Relaxed structures from a DFT study of Ti on Si's site at the Si core of the 90° Shockley partial in SiC (F-43m)

They can include metastable forms and reference structures, such as a clean host or a free molecule. Learned potentials proposed many of the starting structures, and made any amorphous part.

The defect in the dipole's cell (C288Si287Ti, charge +1, net moment 1 μB), relaxed in r2SCAN:
576
Lattice="15.0888 -15.1411 0.0158 16.9147 15.1411 -0.0209 0 0 12.3218" pbc="T T T"
Si 17.456 -12.285 0.013
C 12.055 -10.415 0.011
Si 13.836 -9.778 0.01
C 8.441 -7.881 0.019
C 13.823 -7.882 0.007
Si 15.608 -7.254 0.006
Si 10.24 -7.244 0.006
C 15.645 -5.363 0.004
C 20.927 -5.381 0.005
Si 22.699 -4.784 0.021
Si 6.596 -4.698 0.014
C 22.752 -2.9 0.023
C 27.842 -2.915 0.007
C 6.516 -2.804 0.011
Si 2.855 -2.201 0.007
C 2.614 -0.31 0.032
Si 0.807 0.322 0.004
Si 6.046 0.358 0.024
C 16.282 2.213 -0.005
C 27.268 2.159 0.006
Si 29.044 2.83 -0.006
Si 12.832 2.906 -0.002
C 18.154 4.734 -0.001
C 23.549 4.682 0.029
C 12.868 4.768 0.004
Si 25.351 5.33 0.006
Si 14.632 5.382 0.001
Si 19.951 5.354 0.004
C 9.338 7.246 -0.004
C 14.634 7.257 0.005
C 19.964 7.253 0.003
Si 11.103 7.857 0.018
Si 16.398 7.889 -0.001
Si 21.753 7.885 0.008
C 11.079 9.717 0.046
C 16.357 9.774 -0.005
C 21.726 9.789 -0.001
Si 12.825 10.358 0.005
Si 18.119 10.407 -0.008
Si 14.467 12.909 -0.018
Si 10.934 0.506 0.13
Si 23.545 2.756 0.065
Si 24.522 -2.322 0.17
C 25.056 -0.499 0.606
Si 8.838 0.527 1.155
C 26.59 -0.492 1.316
C 9.461 -2.731 1.4
C 13.053 -12.935 1.547
C 14.738 -10.406 1.549
C 20.032 -10.371 1.533
Si 16.505 -9.771 1.548
C 11.131 -7.887 1.548
C 16.491 -7.884 1.545
C 21.775 -7.881 1.538
Si 12.93 -7.254 1.548
Si 18.261 -7.25 1.544
Si 23.545 -7.289 1.549
C 12.967 -5.351 1.547
C 18.292 -5.369 1.542
Si 20.067 -4.752 1.545
Si 9.367 -4.665 1.518
Si 14.774 -4.729 1.545
C 20.149 -2.869 1.538
C 3.785 -2.822 1.544
C 14.884 -2.835 1.544
Si 16.702 -2.204 1.537
Si 11.355 -2.141 1.524
C 22.171 -0.381 1.488
C 16.941 -0.317 1.522
Si 13.522 0.338 1.549
Si 18.766 0.312 1.496
Si 30.173 0.312 1.512
C 3.261 2.226 1.535
C 13.658 2.227 1.537
C 18.962 2.2 1.527
C 8.456 2.331 1.46
Si 20.797 2.804 1.532
Si 4.982 2.9 1.518
Si 15.435 2.855 1.537
Si 10.21 2.962 1.521
C 15.497 4.74 1.54
C 20.846 4.709 1.542
C 26.244 4.667 1.54
C 10.222 4.805 1.536
Si 6.695 5.406 1.507
Si 11.993 5.39 1.542
Si 17.277 5.369 1.539
C 17.286 7.258 1.54
Si 13.747 7.878 1.546
Si 19.066 7.887 1.541
C 13.71 9.752 1.548
C 19.029 9.782 1.536
Si 15.458 10.397 1.536
Si 20.805 10.421 1.536
C 15.365 12.281 1.524
Si 17.102 12.929 1.523
C 16.889 14.821 1.521
Si 14.814 -12.295 1.551
Si 11.131 -9.805 1.553
Si 7.542 -7.232 1.561
C 23.541 -5.444 1.558
C 7.544 -5.295 1.553
Si 25.29 -4.835 1.624
Si 21.924 -2.271 1.553
Si 26.963 -2.328 1.555
Si 5.559 -2.17 1.57
C 5.328 -0.271 1.614
C 11.781 -0.286 1.577
Si 3.473 0.341 1.565
Si 26.269 2.727 1.552
Si 22.654 5.327 1.568
C 11.988 7.249 1.555
C 22.664 7.25 1.551
C 25.261 -2.993 1.714
C 24.384 2.108 1.656
Si 23.92 0.233 1.869
C 9.193 -0.173 2.89
Ti 8.512 -2.063 3.022
C 29.278 -0.335 3.012
Si 21.342 0.269 3.018
Si 27.401 0.266 2.964
Si 7.58 2.954 3.007
C 7.58 4.803 3.042
C 15.716 -12.927 3.091
Si 17.464 -12.286 3.093
C 12.051 -10.422 3.09
C 17.396 -10.403 3.088
Si 13.834 -9.782 3.088
Si 19.148 -9.76 3.081
C 8.441 -7.884 3.098
C 13.823 -7.886 3.086
C 19.132 -7.889 3.082
Si 15.608 -7.256 3.085
Si 20.894 -7.272 3.08
Si 10.237 -7.236 3.085
C 15.646 -5.365 3.083
C 20.903 -5.416 3.084
C 10.261 -5.306 3.073
Si 22.668 -4.844 3.091
Si 6.613 -4.656 3.097
Si 12.084 -4.705 3.085
Si 17.432 -4.735 3.082
C 22.675 -3.019 3.089
C 27.845 -2.902 3.102
C 12.175 -2.802 3.092
C 17.536 -2.847 3.079
C 6.483 -2.738 3.099
Si 2.85 -2.205 3.091
Si 14.034 -2.192 3.087
Si 19.328 -2.223 3.076
C 2.629 -0.31 3.094
C 14.308 -0.306 3.105
C 19.547 -0.335 3.055
Si 0.821 0.323 3.075
Si 16.116 0.326 3.082
Si 10.927 0.399 3.073
C 16.288 2.213 3.076
C 21.659 2.157 3.096
C 27.244 2.164 3.065
C 5.833 2.336 3.068
C 11.045 2.273 3.057
Si 18.091 2.841 3.072
Si 29.032 2.819 3.061
Si 12.81 2.878 3.071
C 12.854 4.75 3.081
C 18.157 4.733 3.078
C 23.546 4.681 3.129
Si 25.352 5.327 3.087
Si 9.342 5.407 3.07
Si 14.625 5.373 3.08
Si 19.954 5.354 3.082
C 14.628 7.25 3.084
C 9.337 7.256 3.081
C 19.968 7.255 3.08
Si 11.106 7.852 3.1
Si 16.395 7.885 3.08
Si 21.759 7.892 3.086
C 11.088 9.702 3.129
C 16.354 9.771 3.077
C 21.736 9.803 3.077
Si 12.824 10.361 3.094
Si 18.116 10.404 3.074
C 18.014 12.294 3.066
Si 14.461 12.917 3.056
Si 6.014 0.482 3.206
Si 23.534 2.757 3.185
Si 24.356 -2.346 3.267
C 23.844 -0.513 3.731
Si 8.143 0.519 4.239
C 22.305 -0.502 4.404
C 26.733 -0.38 4.548
C 8.439 2.327 4.546
C 13.039 -12.938 4.623
Si 14.808 -12.3 4.629
C 14.735 -10.41 4.629
C 20.032 -10.367 4.629
Si 11.149 -9.783 4.63
Si 16.503 -9.774 4.627
C 11.14 -7.875 4.625
C 16.488 -7.888 4.626
C 21.778 -7.88 4.621
Si 18.258 -7.255 4.622
Si 23.545 -7.28 4.637
Si 7.541 -7.235 4.638
Si 12.935 -7.25 4.625
C 12.972 -5.351 4.622
C 18.287 -5.376 4.623
C 23.543 -5.428 4.644
C 7.544 -5.301 4.633
Si 20.06 -4.766 4.622
Si 9.368 -4.677 4.625
Si 14.777 -4.731 4.623
C 20.136 -2.893 4.62
C 3.772 -2.837 4.64
C 14.888 -2.839 4.623
Si 21.907 -2.328 4.611
Si 26.957 -2.271 4.632
Si 5.532 -2.173 4.632
Si 11.312 -2.159 4.646
Si 16.703 -2.205 4.62
C 16.94 -0.318 4.62
Si 13.467 0.349 4.638
Si 18.746 0.316 4.602
Si 30.151 0.31 4.571
C 3.259 2.227 4.623
C 13.641 2.228 4.619
C 18.95 2.205 4.616
Si 20.777 2.819 4.621
Si 26.339 2.807 4.638
Si 4.981 2.908 4.617
Si 10.197 2.917 4.583
Si 15.432 2.853 4.615
C 15.493 4.737 4.62
C 20.839 4.719 4.627
C 26.279 4.711 4.623
C 10.215 4.774 4.607
Si 22.647 5.339 4.65
Si 6.698 5.403 4.592
Si 11.985 5.379 4.621
Si 17.276 5.366 4.619
C 11.985 7.239 4.637
C 17.285 7.255 4.62
C 22.661 7.256 4.631
Si 13.746 7.871 4.626
Si 19.065 7.883 4.62
C 13.712 9.743 4.628
C 19.026 9.776 4.615
Si 15.457 10.397 4.616
Si 20.8 10.413 4.617
C 15.364 12.286 4.603
Si 17.102 12.931 4.604
C 16.888 14.824 4.586
Si 25.299 -4.824 4.683
C 25.276 -2.973 4.739
C 9.455 -2.755 4.674
C 5.19 -0.292 4.689
C 11.598 -0.265 4.677
Si 3.425 0.337 4.651
C 24.558 2.142 4.741
Si 24.988 0.259 4.953
C 7.889 -0.283 5.988
Si 21.515 0.26 6.048
Si 8.329 -2.159 6.111
C 19.635 -0.338 6.102
C 29.36 -0.339 6.127
Si 27.566 0.264 6.082
C 21.691 2.157 6.138
C 5.878 2.257 6.147
C 11.053 2.34 6.149
Si 7.586 2.942 6.099
C 7.58 4.79 6.129
Si 9.344 5.393 6.146
Si 14.466 12.908 6.144
C 15.711 -12.927 6.171
Si 17.458 -12.284 6.173
C 12.054 -10.415 6.172
C 17.396 -10.398 6.168
Si 13.836 -9.779 6.171
Si 19.147 -9.743 6.162
C 8.441 -7.883 6.179
C 13.823 -7.883 6.168
C 19.137 -7.871 6.163
Si 15.608 -7.255 6.167
Si 20.905 -7.253 6.161
Si 10.241 -7.248 6.167
C 15.645 -5.364 6.165
C 20.927 -5.381 6.166
C 10.272 -5.337 6.157
Si 22.699 -4.785 6.182
Si 6.599 -4.698 6.173
Si 12.091 -4.719 6.162
Si 17.433 -4.735 6.163
C 22.752 -2.9 6.184
C 27.842 -2.916 6.168
C 6.523 -2.799 6.167
C 12.203 -2.82 6.163
C 17.54 -2.845 6.16
Si 2.857 -2.2 6.18
Si 14.04 -2.201 6.164
Si 19.339 -2.221 6.152
C 2.62 -0.309 6.193
C 14.291 -0.312 6.165
Si 0.809 0.323 6.165
Si 16.1 0.325 6.152
Si 6.054 0.374 6.186
Si 10.97 0.51 6.243
C 16.278 2.213 6.158
C 27.268 2.158 6.167
Si 18.084 2.844 6.155
Si 23.545 2.756 6.226
Si 29.043 2.829 6.155
Si 12.828 2.903 6.155
C 18.153 4.734 6.161
C 23.549 4.682 6.19
C 12.86 4.763 6.163
Si 25.351 5.329 6.166
Si 14.629 5.379 6.162
Si 19.951 5.354 6.165
C 9.339 7.243 6.158
C 14.631 7.254 6.166
C 19.964 7.253 6.163
Si 11.102 7.856 6.18
Si 16.397 7.888 6.161
Si 21.754 7.886 6.168
C 11.079 9.716 6.208
C 16.357 9.774 6.158
C 21.728 9.791 6.158
Si 12.824 10.357 6.166
Si 18.12 10.407 6.156
C 18.018 12.298 6.152
Si 24.522 -2.322 6.33
C 25.056 -0.499 6.766
Si 8.754 0.519 7.408
C 26.589 -0.492 7.477
C 9.406 -2.743 7.625
C 22.172 -0.382 7.649
C 8.445 2.32 7.634
C 13.053 -12.935 7.708
Si 14.814 -12.295 7.712
C 14.739 -10.406 7.71
C 20.032 -10.367 7.692
Si 11.131 -9.806 7.714
Si 16.505 -9.771 7.709
C 11.131 -7.889 7.711
C 16.491 -7.885 7.706
C 21.775 -7.881 7.698
Si 12.93 -7.256 7.709
Si 18.261 -7.251 7.704
Si 23.545 -7.29 7.71
Si 7.543 -7.235 7.721
C 12.966 -5.352 7.709
C 18.293 -5.37 7.703
C 23.541 -5.445 7.719
C 7.547 -5.3 7.71
Si 20.067 -4.753 7.705
Si 9.365 -4.675 7.675
Si 14.774 -4.732 7.706
C 20.15 -2.869 7.699
C 3.822 -2.812 7.719
C 14.883 -2.837 7.708
Si 21.925 -2.271 7.714
Si 26.962 -2.328 7.716
Si 11.324 -2.169 7.684
Si 16.701 -2.206 7.699
Si 5.607 -2.149 7.731
C 11.703 -0.294 7.735
C 16.936 -0.319 7.685
Si 3.477 0.346 7.725
Si 13.495 0.343 7.708
Si 18.765 0.312 7.658
Si 30.172 0.312 7.672
C 3.263 2.229 7.695
C 13.64 2.225 7.698
C 18.961 2.199 7.688
Si 26.269 2.727 7.713
Si 20.797 2.805 7.694
Si 4.98 2.908 7.681
Si 15.428 2.854 7.699
Si 10.202 2.951 7.695
C 15.492 4.738 7.701
C 20.846 4.709 7.704
C 26.244 4.666 7.701
C 10.216 4.793 7.698
Si 22.654 5.327 7.729
Si 6.695 5.406 7.669
Si 11.988 5.384 7.706
Si 17.275 5.37 7.701
C 11.985 7.243 7.716
C 17.288 7.26 7.701
C 22.665 7.252 7.711
Si 13.745 7.875 7.708
Si 19.069 7.891 7.702
C 13.709 9.749 7.71
C 19.038 9.788 7.697
Si 15.458 10.396 7.698
Si 20.817 10.429 7.698
C 15.364 12.281 7.687
Si 17.101 12.93 7.687
C 16.888 14.822 7.68
Si 25.289 -4.836 7.785
C 5.348 -0.258 7.774
C 24.385 2.108 7.817
C 25.261 -2.994 7.875
Si 23.921 0.233 8.03
C 9.099 -0.282 9.085
Si 27.4 0.266 9.124
C 17.396 -10.403 9.248
Si 13.834 -9.783 9.249
Si 19.148 -9.759 9.243
C 13.823 -7.887 9.248
C 19.132 -7.888 9.243
Si 15.608 -7.257 9.246
Si 20.894 -7.272 9.24
Si 10.236 -7.236 9.248
C 15.646 -5.367 9.244
C 20.903 -5.416 9.245
C 10.256 -5.306 9.236
Si 12.08 -4.707 9.247
Si 17.433 -4.736 9.243
C 22.675 -3.019 9.249
C 17.538 -2.849 9.239
Si 14.024 -2.196 9.247
Si 19.329 -2.224 9.237
Si 8.592 -2.119 9.193
C 2.627 -0.307 9.249
C 19.548 -0.336 9.215
C 29.277 -0.335 9.172
Si 0.821 0.324 9.232
Si 16.103 0.326 9.238
Si 21.343 0.269 9.178
C 11.015 2.24 9.224
C 16.282 2.213 9.235
C 27.244 2.164 9.226
C 5.824 2.352 9.232
Si 18.089 2.842 9.232
Si 29.032 2.819 9.222
Si 12.792 2.862 9.24
Si 7.573 2.959 9.19
C 12.845 4.737 9.243
C 18.158 4.735 9.238
C 7.579 4.805 9.204
Si 25.352 5.326 9.248
Si 9.341 5.405 9.236
Si 14.619 5.366 9.243
Si 19.957 5.358 9.243
C 14.627 7.246 9.245
C 9.337 7.254 9.242
C 19.975 7.264 9.241
Si 16.394 7.884 9.242
Si 21.77 7.903 9.247
C 16.356 9.771 9.238
C 21.76 9.829 9.238
Si 18.12 10.406 9.235
C 18.022 12.296 9.226
Si 14.459 12.917 9.217
C 15.716 -12.926 9.251
Si 17.463 -12.285 9.255
C 12.051 -10.423 9.251
C 8.441 -7.884 9.259
Si 22.668 -4.844 9.252
Si 6.649 -4.644 9.257
C 27.844 -2.902 9.263
C 12.16 -2.803 9.252
C 6.644 -2.67 9.256
Si 2.862 -2.2 9.251
C 14.277 -0.308 9.26
Si 10.864 0.357 9.268
C 21.659 2.157 9.256
Si 23.534 2.757 9.346
C 23.546 4.681 9.29
Si 11.106 7.85 9.262
C 11.088 9.7 9.289
Si 12.823 10.36 9.255
Si 24.356 -2.347 9.427
Si 6.006 0.504 9.378
C 23.844 -0.513 9.892
Si 8.106 0.518 10.432
C 22.305 -0.502 10.565
C 26.733 -0.379 10.709
Si 30.151 0.31 10.732
C 8.44 2.325 10.715
C 16.888 14.824 10.745
C 13.039 -12.938 10.784
Si 14.807 -12.3 10.789
C 14.735 -10.41 10.79
C 20.03 -10.364 10.792
Si 11.15 -9.783 10.792
Si 16.503 -9.774 10.789
C 11.14 -7.874 10.786
C 16.489 -7.888 10.787
C 21.776 -7.877 10.781
Si 18.258 -7.255 10.784
Si 23.545 -7.279 10.798
Si 7.542 -7.235 10.8
Si 12.935 -7.249 10.787
C 18.287 -5.377 10.784
C 23.543 -5.427 10.805
C 7.547 -5.302 10.797
C 12.971 -5.35 10.783
Si 20.061 -4.766 10.783
Si 25.299 -4.824 10.844
Si 9.362 -4.67 10.788
Si 14.776 -4.73 10.783
C 20.136 -2.893 10.78
C 3.802 -2.832 10.785
C 14.888 -2.839 10.779
C 9.4 -2.737 10.78
Si 21.907 -2.328 10.772
Si 26.957 -2.271 10.793
Si 5.569 -2.151 10.792
Si 11.299 -2.157 10.813
Si 16.702 -2.205 10.778
C 5.168 -0.284 10.845
C 16.936 -0.318 10.774
Si 3.416 0.336 10.808
Si 13.443 0.343 10.807
Si 18.744 0.316 10.759
C 3.255 2.228 10.784
C 13.638 2.224 10.779
C 18.949 2.205 10.775
Si 20.777 2.82 10.781
Si 26.339 2.807 10.799
Si 4.976 2.911 10.786
Si 10.196 2.911 10.763
Si 15.427 2.85 10.776
C 15.493 4.736 10.781
C 20.839 4.72 10.787
C 26.279 4.712 10.784
C 10.215 4.771 10.769
Si 22.647 5.34 10.81
Si 6.695 5.407 10.756
Si 11.984 5.376 10.787
Si 17.276 5.367 10.779
C 11.985 7.238 10.798
C 17.287 7.256 10.78
C 22.663 7.259 10.792
Si 13.746 7.87 10.787
Si 19.068 7.886 10.781
C 13.712 9.743 10.788
C 19.033 9.78 10.775
Si 15.458 10.397 10.776
Si 20.81 10.419 10.777
C 15.363 12.287 10.762
Si 17.102 12.931 10.761
C 25.276 -2.973 10.9
C 11.583 -0.269 10.853
C 24.558 2.142 10.902
Si 24.988 0.26 11.115
C 7.826 -0.28 12.136
Si 8.312 -2.137 12.248
Si 21.515 0.26 12.207
Si 27.566 0.264 12.243
C 15.709 -12.927 12.332
C 17.395 -10.399 12.33
Si 19.146 -9.743 12.326
C 19.137 -7.871 12.325
Si 20.905 -7.252 12.323
C 10.271 -5.329 12.316
Si 12.092 -4.714 12.324
Si 17.433 -4.734 12.323
C 12.207 -2.818 12.318
C 17.539 -2.844 12.319
Si 14.043 -2.196 12.319
Si 19.338 -2.221 12.312
C 14.305 -0.311 12.317
C 19.633 -0.338 12.26
C 29.361 -0.339 12.288
Si 16.102 0.326 12.308
C 21.69 2.158 12.297
C 5.876 2.254 12.308
C 11.077 2.352 12.312
Si 18.084 2.844 12.314
Si 7.585 2.944 12.265
C 7.577 4.795 12.288
Si 9.343 5.395 12.308
C 18.016 12.297 12.303
